First-principles data

- rock-salt TiN: r2SCAN r2SCAN work of adhesion to Ni(111) 2.02 J m⁻², interfacial energy with Ni(111) (r2SCAN) 1.60 J m⁻², ratio of work of adhesion to work of cohesion for the interface with Ni(111) (DFT-r2SCAN) 0.48